According to DFT-PBEsol, Bi6O8Se in R-3 has a median photon energy of the optical transitions of 4.531 eV.
At the DFT-PBEsol level, tetragonal ordered Hf0.25Zr0.75O2 in I-42m (+1.5% biaxial strain in the (100) plane, other dimensions held) shows a median photon energy of the optical transitions of 7.987 eV, a strain energy of 6.277 meV atom⁻¹ and a mean in-plane normal stress in the tension-positive convention of 6.312 GPa.
At the DFT-PBEsol level, orthorhombic MgCoGaO4 in Imma shows a median photon energy of the optical transitions of 4.736 eV.
According to DFT-PBEsol, cubic ordered Be3Cd0.5Hg0.5Se4 in F-43m (on the lattice of Be6CdHgS8) has a median photon energy of the optical transitions of 6.050 eV.